First-principles data

| Formula | Case | Method | Remark | Log10 of the uptake rate on W(110) over that on SiO2 (250 °C) | Log10 of the uptake rate on W(110) over that on SiO2 (400 °C) |
|---|---|---|---|---|---|
| clean W(110) vs. amorphous SiO2 with 4.1 OH/nm² | initial uptake of MoCl5 after the inhibitor dichlorodimethylsilane (100 Pa; a full layer wherever it stays), P_prec = 10 Pa | transition-state theory on optB88-vdW//r²SCAN+rVV10 (no better than guessing on published processes) | r2SCAN+rVV10 missed its lab check on sticking probabilities; first steps on ideal surfaces, not a film's selectivity; one patch of a glass that a learned potential made; the slab has a lower form; this approach missed its lab check on selectivity; uptake on SiO2 may be too low; uptake on W(110) may be too high | 0.0 | 10.7 |